Calculated properties

(110)-oriented Y$_2$CuGa surface in Fm$\bar{3}$m, no. 225, thickness t = 4.9 Å by HSE06 → calculated energy gap 0.00 eV
HfTiAl$_2$ in P4/mmm, no. 123, sodium substitutional on hafnium, 1 out of 8 by r2SCAN+SOC → DOS within ~0.4 eV of E$_F$ 0.734 states/eV per atom